According to r²SCAN, ScMg3Ir8 (P3m1) has a width of hyperbolic range of 0.00 eV and a mean interband ε2 from 800 to 2500 nm of 45.
According to r²SCAN, rhombohedral Fe4Co3 (R-3m) has a width of hyperbolic range of 0.00 eV and a mean interband ε2 from 800 to 2500 nm of 26.